Task: estimate the DFT-r2SCAN result for Sr_i in amorphous SiO2 (defect charge +1, energetically preferred site of each cell, arithmetic mean over cells) (remark: this method missed its lab check; a learned potential made the glass; charge or spin leaves the guest in some cells).
Answer: separation of the strontium atom from its closest neighbor 2.43 Å

Task: estimate the PBEsol ΔSCF on r2SCAN+rVV10 geometries result for a C atom (bonded to 3 H and C) of intact adsorbed MeCHO on hydroxylated m-HfO2(-111) slab with 2.3 singly coordinated and 2.3 bridge-bonded OH groups per nm² of surface (0.76 nm⁻² coverage) (remark: its lab check passed, but had no case like this; a bond of the surface opens).
Answer: C 1s core-level binding energy (CLBE, from the surface's pre-adsorption vacuum level, aligned to one measured peak) 289.58 eV

Q: What does rev-vdW-DF2 give for one tungsten atom on an unsupported 1H-NbS2 monolayer with a pair of sulfur vacancies stacked directly above one another in the two faces (landing site, 46 atoms in the sheet supercell)?
A: The work function of the face carrying the atom is 5.84 eV.

Task: estimate the r2SCAN+rVV10 result for the reaction O-H* + SiH4 → O-SiH3* + H2 (first ligand exchange) on α-cristobalite SiO2(101) with single silanols (one OH per surface Si) at 4.9 per nm² (slab model with a 1.63 nm² lateral cell).
Answer: ZPE contribution to the surface reaction barrier E_a, referenced to the adsorbed reactant -0.07 eV, zero-point correction to E_TS, with the separated reactants as the zero of energy -0.03 eV, ZPE contribution to the adsorption energy of the precursor state before reaction 0.04 eV and zero-point vibrational contribution to the energy of reaction, from isolated reactants to isolated products -0.13 eV

Q: What does r2SCAN+rVV10//rev-vdW-DF2 give for the SiH2Cl2* ⟶ SiH2Cl* + Cl* dissociation on the mixed Ru/Si-terminated (110) facet of RuSi (CsCl type) (remark: the same calculation in rev-vdW-DF2 missed its lab check; it probably has a faster way to split)?
A: The reaction barrier measured from the adsorbed reactant is 1.03 eV and the TS energy vs. gas-phase reactant is -0.86 eV.

Task: estimate the r2SCAN+rVV10 result for H2 adsorbed on a full inhibitor layer of hexamethyldisilazane (bound by SiMe3(NHSiMe3) → Si2C6H18N* + ½ H2; 1.7 per nm²) on TiN(100) (clean surface) (1.78 nm² of surface per supercell).
Answer: Δμ per cell on adsorption (positive for positive end outward) 0.00 e Å, Δφ on adsorption -0.01 eV, ΔE_ZPE of adsorption 0.02 eV and harmonic adsorption entropy at 250 °C and 1 bar -42 J/(mol K)

Q: What does rev-vdW-DF2 give for Si-terminated IrSi(011) bearing a C2H4 adlayer (axes b < a < c) (slab area 1.57 × 10⁻¹⁴ cm² per cell) (remark: a forced packing, past saturation; lies above a mixture of thinner and denser layers in rev-vdW-DF2)?
A: The work function for an areal density of 5.7 adsorbates per nm² is 4.13 eV and the average Bader charge per adsorbate at a coverage of 5.7 nm⁻² is -0.68 e.

Task: estimate the DFT-r2SCAN result for an In atom (bonded to 6 O; 3.98 Å from the defect) at an O vacancy holding one H (charge -1; as H on metal; the missing O was bonded to 4 In; nearest metals In at 1.9 Å, In at 2.0 Å, In at 2.5 Å, In at 2.7 Å and Ga at 3.6 Å) in InGaZnO4 in a low-density amorphous state at 5.53 g/cm³ (remark: not checked against measurements; a learned potential made the glass; metals trap two of the electrons, and in HSE06 such forms are almost never as stable as charge +1; includes a lasting rearrangement of the glass; without the cell's charged background, about 0.2 eV higher per unit of positive charge; with the core hole its sign may differ).
Answer: initial-state contribution to the In 1s binding energy shift from the average over In atoms in the defect-free film 0.13 eV and initial-state In 1s core-level shift (CLS) from the same atom's binding energy in the pristine structure -0.06 eV

Task: estimate the rev-vdW-DF2//r2SCAN+rVV10 result for the etch step CH3F(g) → CH3 (on 1 O) + F (on 1 Ti) (CH3F breaking its C-F bond) on bare tetragonal SrTiO3(001), TiO2-ended (1.21 nm² cell) (remark: not checked against measurements).
Answer: E_a from the adsorbed state 1.62 eV, apparent activation barrier relative to the separated reactants 1.07 eV and reverse activation energy 2.66 eV

Q: What does DFT-PBEsol give for Sn at the Σ5 (210)[001] symmetric tilt grain boundary in bcc Mo (one solute atom per 0.89 nm²) (remark: only its sign in r2SCAN was checked against measurements)?
A: The Rice-Wang strengthening energy per solute atom (positive = strengthening, negative = embrittling), solute in its most stable site on either fracture surface is -2.06 eV.

Q: What does ωB97M-V//PBE0-D3(BJ) give for gaseous In(iPrCp)?
A: The spin multiplicity of the ground state is 1.

Q: What does r2SCAN+rVV10//rev-vdW-DF2 give for cyclo[CCHCHCHCH]* → cyclo[CCCHCHCH]* + H* on Al/Ni-terminated NiAl(110) (remark: not checked against measurements)?
A: The energy change of the surface reaction, each species adsorbed on its own is 0.00 eV.

Task: estimate the r2SCAN+rVV10 result for a Sb atom (bonded to 3 Cl, and to Cu of the surface) of intact adsorbed SbCl3 on bare (111)-oriented copper surface (1.14 nm⁻² coverage) (remark: at best metastable, as a reacted form is lower).
Answer: minimum bond distance r_min(Sb–Cl) 2.40 Å, longest Sb-Cl bond distance 2.45 Å, adsorbate–substrate bond distance d(Sb–Cu) 2.54 Å and z coordinate relative to the highest non-hydrogen atom of the slab without adsorbate 2.4 Å

Q: What does ωB97M-V//r2SCAN+rVV10 give for AlCl3 on Si(110) terminated by one H atom per surface Si atom (adsorbed without dissociation, 0.80/nm²) (remark: not checked against measurements; counts from the monomer, though the vapour can be largely dimers)?
A: The ΔE_ads (negative means binding) is -0.68 eV.

Q: What does rev-vdW-DF2 give for WO on W(110) (remark: this method missed its lab check)?
A: The formation energy referenced to solid W and gas-phase H2O and H2 is -0.03 eV.

Task: estimate the DFT-HSE06 result for La3Ni4Si4 (space group Immm, no. 71) (crystal structure from r²SCAN, cell edges a, b, c in order of increasing length).
Answer: average Fermi velocity 4.56 ×10⁵ m/s

Q: What does rev-vdW-DF2 give for TiI3* on Si-terminated C54-TiSi2(111)?
A: The shortest bond between an Ti atom of the adsorbate and an Ti atom of the surface is 2.67 Å, the shortest Ti–Si bond length between adsorbate and surface is 2.69 Å, the shortest I–Ti bond length between adsorbate and surface is 3.08 Å, the shortest I–Si bond length between adsorbate and surface is 2.90 Å and the longest Ti-I bond length in the adsorbate is 2.90 Å.

Task: estimate the HSE06 on r2SCAN geometries result for an In atom (with a share of the trapped electrons; neighbours O at 2.08, 2.15, 2.26 and 2.31 Å; nearest metal In at 2.87 Å; 2.76 Å from the defect) at interstitial H (charge -1; as a hydroxyl; nearest metals Zn at 2.5 Å, Zn at 2.6 Å, Zn at 2.7 Å, In at 2.8 Å and Zn at 3.0 Å) in a-InZnO (In:Zn = 1:1) (remark: such values missed their lab check, which had only other elements; a learned potential made the glass; it may ionize in a larger cell; metals trap two of the electrons, and in HSE06 such forms are almost never as stable as charge +1; includes a lasting rearrangement of the glass).
Answer: ¹¹⁵In C_Q 191 MHz and EFG tensor asymmetry 0.75

Task: estimate the DFT-PBEsol result for (Al, Ta) co-doped anatase TiO2 (2 Al_Ti + 2 Ta_Ti in 8 f.u.) (most stable configuration found, fully relaxed cell, C222 symmetry) (remark: not checked against measurements).
Answer: lowest Γ-point optical phonon frequency (24-atom cell, no LO-TO splitting) 65 1/cm and ω_max(Γ) (optical modes, 24-atom cell, no LO-TO splitting) 847 1/cm

Q: What does r2SCAN+rVV10 give for wurtzite GaN with substitutional Ca on 6.25% of cations, charge-compensated by N vacancies on 2.08% of the N sublattice (zero external stress, random alloy modelled by one Ga45Ca3N47 SQS) (remark: not checked against measurements)?
A: The a-axis lattice constant is 3.215 Å and the c-axis length is 5.208 Å.

Task: estimate the DFT-HSE06 result for monoclinic (P21/c) Hf0.5Zr0.5O2 with Y on 12.5% of the cation sites and compensating vacancies on 3.12% of the O sites (stress-free, one quasi-random Hf14Zr14Y4O62 cell).
Answer: mean strain-clamped static permittivity, electronic plus ionic 17.8, smallest principal component of the clamped static dielectric tensor 15.6, intermediate principal clamped static permittivity ε^S 18.2 and greatest principal value of the static relative permittivity tensor at zero strain change 19.7

Q: What does ωB97M-V//r2SCAN+rVV10 give for ZnMe2 adsorbed on bare β-Ga2O3(010) (coverage 0.73 per nm², reacted: split into ZnCH3 (on O) and CH3 (on Ga), 1 Zn-C bond opened) (remark: not checked against measurements; the surface is metastable, as it has a lower form; other products may be lower)?
A: The reactive adsorption energy from the gas (negative if exothermic) is -3.03 eV.

Q: What does rev-vdW-DF2//r2SCAN+rVV10 give for the reaction O-H* + HfCp(OMe)3 → O-Hf(C5H5)(OMe)2* + MeOH (HfCp(OMe)3 = (cyclopentadienyl)trimethoxohafnium) on OH-terminated wz-CoO(0001), 5.7 bridge-bonded OH per nm², a model for cobalt's native oxide (1.40 nm² of surface per supercell) (remark: r2SCAN+rVV10 missed its lab check on barriers; includes a rearrangement of the surface; this method nearly closes the oxide's gap)?
A: The activation barrier relative to the adsorbed state is 0.52 eV.

Q: What does DFT-HSE06 give for the complex formed by a nitrogen self-interstitial and a nitrogen self-interstitial in w-aluminum nitride (most stable configuration of each charge state) (remark: not checked against measurements)?
A: The relaxation volume ΔV_rel of the 0 charge state is 17.9 Å^3, the slope of the defect formation energy versus biaxial strain in the (001) plane (tensile positive) for charge state 0 is -331 meV/%, the lowest slope of formation energy vs. tensile strain among defect orientations, uniaxial stress along [100], charge 0 is -167 meV/% and the strain sensitivity of the defect formation energy under [100] uniaxial tensile stress, signed maximum over orientations (q = 0) is -18 meV/%.